compound  case  theory  remark  mean Born effective charge Z*_aa of Ti [e]  average Born effective charge of Ti along the b axis [e]  mean Ti Born charge Z* parallel to the c axis [e]  mean Born effective charge Z*_aa of O [e]  average Born effective charge of O along the b axis [e]  mean O Born charge Z* parallel to the c axis [e]
anatase TiO2  stress-free, space group I41/amd, the ideal anatase cell's axes a ≤ b  PBEsol on r²SCAN+rVV10 geometries  not checked against measurements  6.56  6.56  5.73  -3.28  -3.28  -2.86